Computed values

According to HSE06 hybrid DFT, Hf₂ON₂ [P1] has a formation energy of -2.32 eV per atom.
At the r2SCAN meta-GGA level, Sr₄O₃ [Cmmm] shows a formation energy of -2.42 eV per atom.
At the r2SCAN+rVV10 level, Mn₂ZnSiS₅ [Cmm2] shows a formation energy of -0.95 eV per atom.
According to r2SCAN meta-GGA, Al₄Pt₅Ir₂Y [I4/mmm] has a formation energy of -1.11 eV per atom.
According to r2SCAN meta-GGA, Fe₂NbLiP₂ [Pmma] has a formation energy of -0.64 eV per atom.
According to r2SCAN+U+rVV10, beta-VAgO₃ [Cm] (non-spin-polarized) has a formation energy of -1.72 eV per atom.
According to r2SCAN meta-GGA, Zn₂Re₆Zr₃Hf [P3m1] has a formation energy of -0.40 eV per atom.
At the r2SCAN+U+rVV10 level, SnCoF₄ [P2/c] shows a formation energy of -2.30 eV per atom.
At the rev-vdW-DF2 level, InGeTe [R-3m] shows a formation energy of -0.16 eV per atom.
At the r2SCAN meta-GGA level, Ga₂Ge₇ [P-6m2] shows a formation energy of 0.04 eV per atom.
At the r2SCAN+rVV10 level, GaCu₂BS₄ [I-42m] shows a formation energy of -0.55 eV per atom.
At the r2SCAN meta-GGA level, NiLa₂Ba₂As₄ [P2₁/c] shows a formation energy of -1.32 eV per atom.
At the r2SCAN+U level, YNiNbO5 [P-1] shows a formation energy of -2.91 eV per atom.
According to r2SCAN+rVV10, MgY₂S₄ [Cmmm] has a formation energy of -2.12 eV per atom.
According to r2SCAN+rVV10, SnSc₂O₄ [P2₁/c] has a formation energy of -3.16 eV per atom.
At the r2SCAN+rVV10 level, Co₃Mo₂ScGe₃ [Imm2] shows a formation energy of -0.36 eV per atom.
At the r2SCAN meta-GGA level, BaGe₂NbN₅ [P2₁2₁2₁] shows a formation energy of -0.67 eV per atom.
At the r2SCAN+U+rVV10 level, CoBiGeO₅ [C2/c] shows a formation energy of -1.50 eV per atom.
At the r2SCAN+rVV10 level, Cu₄SO₄Te [P1] shows a formation energy of -0.66 eV per atom.
At the r2SCAN meta-GGA level, Sr2Lu2O5 [P21/m] shows a formation energy of -3.46 eV per atom.
According to r2SCAN meta-GGA, SnCrS₂ [R-3m] has a formation energy of -0.75 eV per atom.
According to r2SCAN+U, Ni3NbO6 [P-1] has a formation energy of -1.77 eV per atom.
According to r2SCAN meta-GGA, FeTi₄C₃ [Pmma] (non-spin-polarized) has a formation energy of -0.64 eV per atom.
According to r2SCAN meta-GGA, Mo₆Zr₂N₃ [Pmma] has a formation energy of -0.69 eV per atom.